compound, space group, case, theory, phonon frequency below which 50% of the heat is carried [cm-1], phonon frequency below which 90% of the heat is carried [cm-1]
scandium tungsten oxide (ScWO4), "Cmmm, no. 65", evaluated at temperature T = 300 K, r2SCAN+U, 93, 254